With DFT (PBEsol), we obtain for Ti4CoSi (I422) a C33 of 196.4 GPa, a C44 of 52.56 GPa, a polarization-averaged intraband plasma energy of 2.533 eV, a ħω_p,ab of 1.672 eV, a Drude ħω_p (c-axis component) of 3.696 eV and a ρ_0λ averaged over transport directions of 15.92 10⁻¹⁶ Ω m².

Calculations on Co₂Al₂Si (P-3m1, No. 164) with HSE06 hybrid DFT yield a C33 of 318.8 GPa, a C44 of 118.3 GPa, a Voigt-Reuss-Hill Poisson ratio ν_VRH of 0.258, a polycrystalline longitudinal sound velocity of 7.745 km s⁻¹, an isotropic aggregate V_S of 4.424 km s⁻¹ and a Debye temperature Θ_D from the average sound velocity of 630.8 K.

Calculations on CaCN2 (P63/mmc) with DFT (PBEsol) yield a C33 of 211.9 GPa, a C44 of 5.80 GPa and a Voigt-Reuss-Hill Poisson ratio ν_VRH of 0.383.

With DFT (PBEsol), we obtain for NbMoCu (P4/nmm, No. 129) a C33 of 308.6 GPa, a C44 of 60.42 GPa, a Voigt-Reuss-Hill Poisson ratio ν_VRH of 0.369, a polycrystalline longitudinal sound velocity of 5.590 km s⁻¹, an isotropic aggregate V_S of 2.544 km s⁻¹ and a Debye temperature Θ_D from the average sound velocity of 347.1 K.

Calculations on Al₃N₂P (I-4m2, No. 119) with N12 yield a C33 of 167.2 GPa, a C44 of 97.24 GPa, a Voigt-Reuss-Hill Poisson ratio ν_VRH of 0.297, a theoretical Vickers hardness (H_v, empirical model) of 10.95 GPa, a polycrystalline longitudinal sound velocity of 9.073 km s⁻¹ and an isotropic aggregate V_S of 4.871 km s⁻¹.

Calculations on WRu3In2 (P4/mmm) with DFT (PBEsol) yield a C33 of 276.0 GPa, a C44 of 110.2 GPa, a Voigt-Reuss-Hill Poisson ratio ν_VRH of 0.344, a polycrystalline longitudinal sound velocity of 4.974 km s⁻¹, an isotropic aggregate V_S of 2.426 km s⁻¹ and a Debye temperature Θ_D from the average sound velocity of 324.3 K.

With DFT (PBEsol), we obtain for TlSrBr₃ (R3c, No. 161) a C33 of 19.23 GPa, a C44 of 6.95 GPa, a highest zone-center phonon frequency of the computed cell of 146.2 cm⁻¹, a Voigt-Reuss-Hill Poisson ratio ν_VRH of 0.383, a polycrystalline longitudinal sound velocity of 2.367 km s⁻¹ and an isotropic aggregate V_S of 1.030 km s⁻¹.

With DFT (PBEsol), we obtain for MgLaPd₂Ge (I-4m2, No. 119) a C33 of 110.0 GPa, a C44 of 19.70 GPa, a polarization-averaged intraband plasma energy of 4.217 eV, a ħω_p,ab of 4.718 eV, a Drude ħω_p (c-axis component) of 2.973 eV and a ρ_0λ averaged over transport directions of 13.05 10⁻¹⁶ Ω m².

Calculations on Ag2GaInS4 (I-4) with DFT (PBEsol) yield a C33 of 80.05 GPa, a C44 of 24.42 GPa, a Voigt-Reuss-Hill Poisson ratio ν_VRH of 0.374, a polycrystalline longitudinal sound velocity of 4.340 km s⁻¹, an isotropic aggregate V_S of 1.950 km s⁻¹ and a Debye temperature Θ_D from the average sound velocity of 232.4 K.

Calculations on SrZnGaGe₂ (I-4m2, No. 119) with r2SCAN meta-GGA yield a C33 of 80.45 GPa, a C44 of 36.63 GPa, a polarization-averaged intraband plasma energy of 4.864 eV, a ħω_p,ab of 5.606 eV, a Drude ħω_p (c-axis component) of 2.848 eV and a ρ_0λ averaged over transport directions of 19.85 10⁻¹⁶ Ω m².

Calculations on Li2PbF6 (P-31m) with vdW-DF2 yield a C33 of 98.81 GPa, a C44 of 43.45 GPa, a Voigt-Reuss-Hill Poisson ratio ν_VRH of 0.263, a polycrystalline longitudinal sound velocity of 4.454 km s⁻¹, an isotropic aggregate V_S of 2.528 km s⁻¹ and a Debye temperature Θ_D from the average sound velocity of 365.2 K.

With DFT (PBEsol), we obtain for LiSbTe₂ (R-3m, No. 166) a C33 of 50.03 GPa, a C44 of 22.16 GPa, a Voigt-Reuss-Hill Poisson ratio ν_VRH of 0.244, a polycrystalline longitudinal sound velocity of 3.319 km s⁻¹, an isotropic aggregate V_S of 1.932 km s⁻¹ and a Debye temperature Θ_D from the average sound velocity of 211.9 K.